Simulation summary

[GGA-PBEsol] YSc2InN4 (I-4m2), neutral N vacancy (next to 2 In, 3 Sc and 1 Y), under -0.75% of biaxial strain in the (001) plane, 40-atom cell: avg. 1NN radial relaxation around the defect (+ outward, − inward) = 0.043 angstrom, max. displacement of host atoms = 0.144 angstrom
[GGA-PBEsol] hexagonal TaWCo6 (P-6m2, hexagonal), neutral tantalum-on-cobalt antisite defect (TaCo) (site 2 of 2), supercell size: 24 atoms, reference: pure elements: formation energy = 1.6 eV
[GGA-PBE] MnSnO3 (R3c) (remark: not the ground state; doubtful: the average over energy may be far from the value at the Fermi level itself, and can even change the other way): density of states within about 0.4 eV of the Fermi energy = 0.108 states/eV per atom, degree of spin polarisation around EF = 71.15 %
[HSE] monoclinic ordered GeS0.5Te0.5 (Cm, monoclinic), -2% (100) biaxial strain ({0001} of the parent hexagonal lattice): computed maximum bandgap in the neighbourhood of the Fermi energy = 0.476 eV, computed energy of the lowest unoccupied state relative to the highest occupied state = 0.476 eV
[GGA-PBE] orthorhombic In3PAsSb (Imm2, orthorhombic), (010) face, 4.4 Å thick layer: surface energy γ = 0.3 J/m²
[GGA-PBEsol] Ga5As2Sb3 (R3m), (11-20) surface, 4.2 Å film: computed bandgap energy = 1.1 eV
[GGA-PBE] Na6HgSb (P-6m2), neutral Sb-on-Na antisite (site 2 of 2), 24-atom cell: density of states within about 0.4 eV of the Fermi energy = 0.303 states/eV per atom
[AM05] triclinic CdZnNbVO7 (P1, triclinic): effective mass of electrons = 1.69 m_0
[HSE06@PBE] orthorhombic perovskite sodium magnesium fluoride, (001) face, 8.0 Å thick layer: computed lowest direct bandgap = 8.041 eV
[optB88-vdW] orthorhombic LaYO2I2 (Imma, orthorhombic), two-dimensional crystal, 2-layer stack: E_vac − E_VBM = 6.4 eV
[PBE+D3] sinoite (disilicon dinitride oxide), gallium substitutional on silicon (GaSi), substituted fraction x = 1/12 (remark: doubtful: it includes the strain energy of another functional's geometry): energy of substitution = 4.0 eV
[GGA-PBEsol] trigonal BaSr2Hg3 (P-3m1, trigonal): atomic volume = 32 Å³ per atom
[r2SCAN+D4] fluorite-type lanthanum dihydride (Fm-3m, cubic), (110) face, 9.9 Å thick layer: density of states within about 0.2 eV of the Fermi energy = 0.292 states/eV per atom
[r²SCAN] trigonal Na3S2O (P3, trigonal): formation energy from the elements = -1.1 eV atom⁻¹
[LDA] trigonal PtPdNi2Si2 (P3m1, trigonal), (11-20) face, 7.7 Å thick layer: vacuum work function = 5.1 eV
[PBE+D3(BJ)] cubic CsKS (F-43m, cubic), (110) face, 10.9 Å thick layer: computed bandgap energy = 1.8 eV
[r2SCAN+D3(BJ)] α-titanium trichloride, two-dimensional crystal, number of layers: 1: conduction band minimum below the vacuum level = 5.1 eV
[GGA-PBE] tetragonal MoGeSi (I4mm, tetragonal), tungsten substitutional on molybdenum (WMo), substituted fraction x = 1/9 (remark: doubtful: it includes the strain energy of another functional's geometry): energy of substitution = 0.6 eV
[WC] cubic molybdenum (Mo) (Im-3m, cubic), (001) face, 4.7 Å thick layer: vacuum work function = 4.1 eV; vs measured: work function 4.5 eV (single crystal, (001) face, thermionic emission)
[GGA-PBEsol] rhombohedral ordered In0.5Ga0.5Te (R-3m, rhombohedral), zinc substitutional on indium (ZnIn), substituted fraction x = 1/7: energy of substitution = 0.2 eV
[MEAM (force field)] tetragonal NiPt7 (P4/mmm, tetragonal), distant dopant pair: pair interaction energy (negative = attractive) = -0.039 eV
[WC] wurtzite zinc sulfide, (10-10) face, 9.8 Å thick layer: surface energy γ = 0.6 J/m²
[r²SCAN] monoclinic SnGeSb2Te5 (Cm, monoclinic), neutral vacant tellurium site (VTe) (site 4 of 5), cell size N_atoms = 36 (remark: doubtful: the moment doesn't fit the electron count, so bands are partly filled on this k-mesh): total spin magnetic moment of the cell = 0.629 μ_B, largest single-site spin moment (m_max) = 0.142 μ_B
[GGA-PBE] rhombohedral Sr3As2O8 (R-3m, rhombohedral), germanium substitutional on arsenic (GeAs), substituted fraction x = 1/4: computed maximum bandgap in the neighbourhood of the Fermi energy = 3.752 eV, computed energy of the lowest unoccupied state relative to the highest occupied state = 0.000 eV